First-principles data

| Crystal | Theory | Work of separation W_sep [J/m²] | Shortest nearest-neighbour distance across the interface [Å] | Dipole potential step across the interface [eV] |
|---|---|---|---|---|
| CaCd2P2 (0001)/Ba2TiO4 (001) interface, coincidence cell 2 | r2SCAN+rVV10 | 0.702 | 2.25 | 1.47 |